First-principles data

| Crystal | Space group | Method | Atomic volume [Å^3/atom] |
|---|---|---|---|
| In2Sc3P3N2 | C2/m | r2SCAN+D3(BJ) | 16.8 |
| TaNi2B2 | I4/mmm | rVV10 | 9.9 |